First-principles data

ωB97M-V/SMD//B3LYP-D4 with no outer waters predicts that [Y(HSO$_4$)(H$_2$O)$_8$]²⁺(aq) (tricapped trigonal prismatic, singlet, ligand bound by 1 sulfuryl O, protonated at sulfuryl O; ligand, in any protonation state: sulfate) has an IAO partial charge of Y of 1.45 e, an intrinsic atomic orbital charge on the hydrogen sulfate ligand of -0.8 e, a mean net charge per inner-sphere water molecule in the intrinsic atomic orbital basis of 0.17 e and a max q$_{IAO}$(H) of 0.437 e.